HSE06 gives NaCuTiS3 (Pnma) a theoretical smallest direct gap of 0.93 eV.
r²SCANh gives ZrSnNb2(PO4)6 (R3) a theoretical smallest direct gap of 4.55 eV, a theoretical band gap including spin-orbit coupling of 4.51 eV, a crystal density of 3.25 g/cc and an E_hull (compound itself excluded from the hull) of 1 meV/atom.